{"compound": "Hf0.5Zr0.5O2 (polar orthorhombic Pca2₁) doped with Cd on 3.12% of the cation sublattice and charge-balanced by vacancies on 1.56% of O sites", "system": "stress-free, one SQS (Zr16Hf15CdO63), homogeneous switching, polar layers become spacers and spacers become polar", "method": "r²SCAN", "remark": "not checked against measurements", "energy offset of the reversed-polarization state from the starting state, without dopant migration [meV per formula unit]": 13.9, "spontaneous polarisation along c, taken as half the switched charge [μC/cm²]": 48.6}
{"compound": "Hf0.5Zr0.5O2:(Ga,F) in the polar Pca2₁ phase, 3.12% cation-site Ga and 1.56% anion-site F", "system": "stress-free, one SQS (Zr16Hf15GaO63F), homogeneous switching, polar layers become spacers and spacers become polar", "method": "PBEsol", "remark": "not checked against measurements", "energy offset of the reversed-polarization state from the starting state, without dopant migration [meV per formula unit]": 15.3, "spontaneous polarisation along c, taken as half the switched charge [μC/cm²]": 51.5}
{"compound": "polar orthorhombic (Pca21) HfO2 with Al on 6.25% of the cation sites and compensating vacancies on 1.56% of the O sites", "system": "(111) film at 0% biaxial strain, one quasi-random Hf30Al2O63 cell, uniform polarization reversal with the polar and spacer layers swapping roles", "method": "PBEsol", "remark": "not checked against measurements", "energy offset of the reversed-polarization state from the starting state, without dopant migration [meV per formula unit]": 23.2, "spontaneous polarisation along c, taken as half the switched charge [μC/cm²]": 44.0}
{"compound": "cation-codoped polar orthorhombic Hf0.5Zr0.5O2 containing Al (6.25% of cation sites) and Ta (6.25% of cation sites)", "system": "stress-free, one SQS (Hf14Zr14Al2Ta2O64), homogeneous switching, polar layers become spacers and spacers become polar", "method": "r²SCAN", "remark": "not checked against measurements", "energy offset of the reversed-polarization state from the starting state, without dopant migration [meV per formula unit]": 9.5, "spontaneous polarisation along c, taken as half the switched charge [μC/cm²]": 44.5}
{"compound": "ZrO2 (polar orthorhombic Pca2₁) doped with Gd on 6.25% of the cation sublattice and charge-balanced by vacancies on 1.56% of O sites", "system": "biaxially strained (+2%) (001) film, single Zr30Gd2O63 SQS, coherent polarization reversal by exchange of the polar and nonpolar spacer layers", "method": "LDA", "remark": "not checked against measurements", "energy offset of the reversed-polarization state from the starting state, without dopant migration [meV per formula unit]": 1.1, "spontaneous polarisation along c, taken as half the switched charge [μC/cm²]": 44.6}
{"compound": "polar orthorhombic (Pca21) HfO2 with Mg on 3.12% of the cation sites and compensating vacancies on 1.56% of the O sites", "system": "(111) film at 0% biaxial strain, one quasi-random Hf31MgO63 cell, uniform polarization reversal with the polar and spacer layers swapping roles", "method": "r2SCAN+rVV10", "remark": "not checked against measurements", "energy offset of the reversed-polarization state from the starting state, without dopant migration [meV per formula unit]": 17.8, "spontaneous polarisation along c, taken as half the switched charge [μC/cm²]": 50.9, "spontaneous polarisation normal to the film surface, Ps,⊥ [μC/cm²]": 29.7}
{"compound": "cation-codoped polar orthorhombic ZrO2 containing Y (12.5% of cation sites) and Mo (6.25% of cation sites)", "system": "0 GPa, one Zr26Y4Mo2O64 quasirandom supercell, spatially uniform +P to −P switching, tetragonal pathway", "method": "LDA", "remark": "not checked against measurements", "energy offset of the reversed-polarization state from the starting state, without dopant migration [meV per formula unit]": 0.6, "spontaneous polarisation along c, taken as half the switched charge [μC/cm²]": 51.8}
{"compound": "Ce-doped o-HfO2 (Pca2₁) at 12.5% cation substitution with clustered dopants", "system": "uniform switching with interconversion of polar and spacer layers, Hf28Ce4O64 supercell, no external stress", "method": "r²SCAN", "remark": "not checked against measurements", "energy offset of the reversed-polarization state from the starting state, without dopant migration [meV per formula unit]": 10.1, "spontaneous polarisation along c, taken as half the switched charge [μC/cm²]": 46.0}
{"compound": "Hf0.5Zr0.5O2 (polar orthorhombic Pca2₁) doped with Sb on 6.25% of the cation sublattice and charge-balanced by vacancies on 1.56% of O sites", "system": "stress-free, one SQS (Hf15Zr15Sb2O63), homogeneous switching, polar layers become spacers and spacers become polar", "method": "LDA", "remark": "not checked against measurements", "energy offset of the reversed-polarization state from the starting state, without dopant migration [meV per formula unit]": 24.3, "spontaneous polarisation along c, taken as half the switched charge [μC/cm²]": 49.4}
{"compound": "charge-compensated Mo-doped polar orthorhombic HfO2 (Pca2_1) with Mo on 6.25% and vacancies on 3.12% of the cation sites", "system": "stress-free, one SQS (Hf29Mo2O64), homogeneous switching, polar layers become spacers and spacers become polar", "method": "r2SCAN+rVV10", "remark": "not checked against measurements", "energy offset of the reversed-polarization state from the starting state, without dopant migration [meV per formula unit]": 7.3, "spontaneous polarisation along c, taken as half the switched charge [μC/cm²]": 56.3}
{"compound": "polar orthorhombic (Pca21) HfO2 with Zr on 25% of the cation sites", "system": "stress-free, one quasi-random Hf24Zr8O64 cell, uniform polarization reversal with the polar and spacer layers swapping roles", "method": "LDA", "remark": "not checked against measurements", "energy offset of the reversed-polarization state from the starting state, without dopant migration [meV per formula unit]": 0.1, "spontaneous polarisation along c, taken as half the switched charge [μC/cm²]": 56.8}
{"compound": "polar orthorhombic (Pca21) ZrO2 with Y on 6.25% of the cation sites and Ta on 6.25% of the cation sites", "system": "stress-free, one quasi-random Zr28Y2Ta2O64 cell, uniform polarization reversal with the polar and spacer layers swapping roles", "method": "r2SCAN+rVV10", "remark": "not checked against measurements", "energy offset of the reversed-polarization state from the starting state, without dopant migration [meV per formula unit]": -1.9, "spontaneous polarisation along c, taken as half the switched charge [μC/cm²]": 53.2}
{"compound": "HfO2 (polar orthorhombic Pca2₁) doped with Ca on 3.12% of the cation sublattice and charge-balanced by vacancies on 1.56% of O sites", "system": "biaxially strained (+2%) (111) film, single Hf31CaO63 SQS, coherent polarization reversal by exchange of the polar and nonpolar spacer layers", "method": "r2SCAN+rVV10", "remark": "not checked against measurements", "energy offset of the reversed-polarization state from the starting state, without dopant migration [meV per formula unit]": 10.3, "spontaneous polarisation along c, taken as half the switched charge [μC/cm²]": 45.5, "spontaneous polarisation normal to the film surface, Ps,⊥ [μC/cm²]": 25.9}
{"compound": "polar orthorhombic (Pca21) Hf0.5Zr0.5O2 with Lu on 6.25% of the cation sites and Ta on 6.25% of the cation sites", "system": "stress-free, one quasi-random Hf14Zr14Lu2Ta2O64 cell, uniform polarization reversal with the polar and spacer layers swapping roles", "method": "PBEsol", "remark": "not checked against measurements", "energy offset of the reversed-polarization state from the starting state, without dopant migration [meV per formula unit]": -1.8, "spontaneous polarisation along c, taken as half the switched charge [μC/cm²]": 54.3}
{"compound": "polar orthorhombic (Pca21) ZrO2 with Sr on 3.12% of the cation sites and compensating vacancies on 1.56% of the O sites", "system": "(001) film at +2% biaxial strain, one quasi-random Zr31SrO63 cell, uniform polarization reversal with the polar and spacer layers swapping roles", "method": "r2SCAN+rVV10", "remark": "not checked against measurements", "energy offset of the reversed-polarization state from the starting state, without dopant migration [meV per formula unit]": 13.7, "spontaneous polarisation along c, taken as half the switched charge [μC/cm²]": 41.2}
{"compound": "polar orthorhombic (Pca21) HfO2 with Y on 6.25% of the cation sites, compensating vacancies on 1.56% of the O sites and uncompensated vacancies on 3.12% of the O sites", "system": "stress-free, one quasi-random Hf30Y2O61 cell, uniform polarization reversal with the polar and spacer layers swapping roles", "method": "r²SCAN", "remark": "not checked against measurements; an electronic state is unsure", "energy offset of the reversed-polarization state from the starting state, without dopant migration [meV per formula unit]": 18.0}